Calculated properties

InGaZnO4 in the amorphous phase, O atom (of a hydroxyl; neighbours Ga at 2.01 Å (which has 5 O), In at 2.18 Å (4 O); H at 0.986 Å; 0.99 Å from the defect) at interstitial H (charge -1; as a hydroxyl; nearest metals Zn at 2.3 Å, Ga at 2.3 Å, In at 2.6 Å, Ga at 2.7 Å and Ga at 3.2 Å) by LAK on r2SCAN geometries (remark: such values missed their lab check; a learned potential made the glass; it may ionize in a larger cell; metals trap two of the electrons, and in HSE06 such forms are almost never as stable as charge +1; includes a lasting rearrangement of the glass) → nuclear quadrupole coupling constant C_Q of ¹⁷O 6.31 MHz, EFG asymmetry parameter η 0.56